[r2SCAN+rVV10] hydroxylated (0001) slab of wurtzite ZnO (bridging OH: 5.6 nm⁻²), In atom (in CH4InO; bonded to O and C, and to 2 O of the surface) of the adsorbed product of the step O-InMe2* + H2O → O-InMe(OH)* + CH4 (earlier: InMe3 binds at O-H and loses Me as CH4), coverage 0.92 × 10¹⁴ cm⁻² (remark: the slab has an unscreened polarization field; the product may have lower forms): d(In–O) = 2.13 Å, d(In–C) = 2.15 Å, minimum adsorbate–substrate bond length d(In–O) = 2.02 Å, maximum In–O bond distance to the substrate = 2.15 Å, height relative to the topmost heavy atom of the surface before adsorption = 1.5 Å
[r2SCAN+rVV10] a-InGaZnO₄ (6.9 OH/nm²), In atom (in C2H7InNO; bonded to O and N, and to 2 O of the surface) of the adsorbed product of the step O-In(NMe2)2* + H2O → O-In(NMe2)(OH)* + HNMe2 (earlier: In(NMe2)3 monomer binds at O-H and loses NMe2 as HNMe2), coverage 0.86 × 10¹⁴ cm⁻² (remark: one small patch, and a learned potential made the glass; the surface is metastable, as it has a lower form; the product may have lower forms): d(In–O) = 2.04 Å, d(In–N) = 2.23 Å, minimum adsorbate–substrate bond length d(In–O) = 2.02 Å, maximum In–O bond distance to the substrate = 2.09 Å, height relative to the topmost heavy atom of the surface before adsorption = -0.3 Å